YCoAl$_{11}$ (space group C2/m)
functional: DFT-r2SCAN
maximum ρλ over the transport axes: 17.3 ×10⁻¹⁶ Ω m²